Calculated properties

face-centered cubic Au
functional: r2SCAN+rVV10
single-crystal elastic constant C44: 30.10 GPa
ν$_{VRH}$: 0.440
polycrystalline P-wave velocity: 3.204 km/s
polycrystalline shear wave velocity: 1.048 km/s
Debye temperature from elastic constants: 137.1 K
measured: C44 = 41.5 GPa (fcc, single crystal, 298 K, adiabatic), Poisson's ratio = 0.44 (fcc), longitudinal speed of sound = 3240 m/s (293 K, hard drawn), transverse speed of sound = 1200 m/s (293 K, hard-drawn), Debye temperature = 170 K (3-layer polytype, calorimetric, Debye curve fitted where Cm = half of 3R)

GeZnO2 (P3m1), on the lattice of CdZnO2
functional: GGA-PBE
single-crystal elastic constant C44: -44.18 GPa